Simulation summary

| Compound | Symmetry | System | Method | Isotropic hyperfine parameter A$_{iso}$ of ¹⁴N [MHz] | ¹⁴N anisotropic hyperfine constant b (A∥ = a + 2b) [MHz] | ¹⁴N NQCC [MHz] | Voronoi spin population of the atom [electrons] |
|---|---|---|---|---|---|---|---|
| wurtzite AlN | P63mc | B on Al's site next to Ca on Al's site, charge 0, spin 1/2, about Cs symmetry, nucleus: N with 1 B at 1.44 Å, 2 Al at 1.89 Å and 1 Ca at 2.25 Å, 3.36 Å from the atom with the most spin | DD-PBE0 on HSE06 geometries | 1.23 | 1.36 | 0.99 | 0.023 |
| hexagonal GaN | - | calcium-iron pair ($\mathrm{Ca_{Ga}}$–$\mathrm{Fe_{Ga}}$), charge 0, spin 2, about Cs symmetry, nucleus: N with 1 Fe at 1.82 Å, 2 Ga at 1.96 Å and 1 Ca at 2.28 Å, 1.82 Å from the atom with the most spin | DD-PBE0 on HSE06 geometries | 3.11 | -3.35 | 2.23 | -0.024 |